{"compound": "hydroxylated α-Al2O3(0001), with 15.3 bridging OH per nm²", "system": "band of the bend of OH bonded to two Al (the 2nd highest in wavenumber of 3 such; 2 modes per cell) at the reacting site after the step O-H* + MoF6 → O-MoF5* + HF, 1.4 nm² cell", "method": "rev-vdW-DF2", "remark": "such values missed their lab check in r2SCAN+rVV10; the product may have lower forms", "harmonic wavenumber (intensity-weighted mean) [cm-1]": 836}